formula, symmetry, system, method, net magnetic moment μ [Bohr magnetons per atom]
NiPd2Co2Fe5, Amm2, -, SCAN, 2.0
Sn3CoTi5, P63/mcm, -, PBE, 0.0
Ni3V4KO12, R-3, -, r2SCAN, 0.1
NiPd, R-3m, "(0001) biaxial strain, ε = +1.5%", PBE, 0.5
Fe4SrRbAs4, C2/m, in the unit cell of KSrFe4As4, rSCAN, 0.8
CoIrMo2, P3m1, "(0001) biaxial strain, ε = +1%", r²SCAN+rVV10, 0.3
Mn2IrFe, Fm-3m, uniaxially strained by +0.5% along [001], PBEsol, 1.8
FeGeSiO6, P2, -, LAK, 0.4